Computed values

| Formula | Symmetry | System | Method | Remark | Result | experiment |
|---|---|---|---|---|---|---|
| Mg-Zr-Ti-Bi compound MgZr<sub>2</sub>TiBi<sub>2</sub> | Immm | - | DFT (LDA) | doubtful: it includes the strain energy of another functional's geometry | energy of formation -0.20 eV/atom | - |
| Ta-W compound TaW | - | film with its surfaces parallel to the (010) planes, thickness ≈ 9 Å, indexed as {110} in the underlying cubic cell, Ti substituted for the outermost Ta | DFT-PBEsol | - | mean distance to the nearest neighbour 2.680 Å; height between the outermost atoms 6.744 Å; distance from a replaced site to the nearest atom of the rest of the film 2.735 Å | - |
| HfO<sub>9</sub>Si<sub>3</sub>Sr | P-6c2 | - | LAK | - | hole mass (harmonic mean over directions) 2.846 m_e | - |
| cubic strontium fluoride | Fm-3m | - | DFT-PBEsol | - | energy of formation -3.97 eV/atom | formation enthalpy -1217 kJ/mol (298.15 K) |
| CaAuAs (calcium gold arsenide) | P6<sub>3</sub>/mmc | neutral As vacancy, supercell size: 24 atoms, reference: pure elements | DFT-PBE | doubtful: it includes the strain energy of another functional's geometry | defect formation energy 2.02 eV | - |
| NbMo2CN2 | P3m1 | B substituting for C, 1 in 4 | PET-MAD-S 1.6 (machine-learned potential) | - | substitution energy 0.13 eV | - |
| CuZr2Sb3 | P-4m2 | neutral Zr vacancy, 24-atom cell, from the pure elements | DFT-PBE | doubtful: it includes the strain energy of another functional's geometry | defect formation energy 2.57 eV | - |
| ordered NbAs<sub>0.5</sub>P<sub>0.5</sub> | Imm2 | (010) slab, thickness t = 8.5 Å | RPBE | doubtful: it includes the strain energy of another functional's geometry | surface energy 2.30 J/m2 | - |
| Bi<sub>2</sub>GeTe<sub>4</sub> | R3m | - | rVV10 | - | lowest optical phonon at the zone centre (negative if imaginary) 32.83 cm⁻¹ | - |
| KSrCl3 | P4/mbm | - | DFT-PBE | - | volume 34.1 Å³/atom | - |
| VMoGe<sub>4</sub> (vanadium molybdenum germanide) | P2<sub>1</sub>/m | (100) slab, thickness t = 18.9 Å | DFT-PBEsol | - | mean distance to the nearest neighbour 2.552 Å; distance between the film's outermost nuclei 17.88 Å; shortest distance between two atoms 2.491 Å | - |
| Janus PtSSe | - | two-dimensional crystal, layer count 3 | DFT (LDA) | doubtful | work function 4.71 eV | - |
| ReAg<sub>2</sub>Cl<sub>6</sub> (rhenium silver chloride) | R-3 | neutral Re vacancy, supercell size: 36 atoms, reference: pure elements | r2SCAN+rVV10 | doubtful: it includes the strain energy of another functional's geometry | defect formation energy 3.62 eV | - |
| GeSiO4 | Pc | - | PBE+D3(BJ) | - | calculated widest gap near the Fermi level 4.032 eV; calculated gap between filled and empty levels 4.032 eV | - |
| Lu2O3 | P-3m1 | (0001) surface, 16.9 Å film | PBE+D3 | - | electron affinity 2.50 eV | Lu2O3 (Ia-3): electron affinity 2 eV |
| Ag-Cu-Sn compound Ag<sub>3</sub>Cu<sub>3</sub>Sn<sub>2</sub> | Pmm2 | substitutional Pd impurity at the Ag site (site 2 of 2), biaxially strained by -0.75% in the ordered crystal's own (100) plane, 1 out of 12 | DFT (LDA) | doubtful | substitution energy -1.04 eV | - |